Computed values

## TiPt₂Zn (Pmmn)
DFT-r2SCAN results
C11: 340 GPa
C12: 98.9 GPa
C13: 169 GPa
C22: 412 GPa
C23: 131 GPa
C33: 333 GPa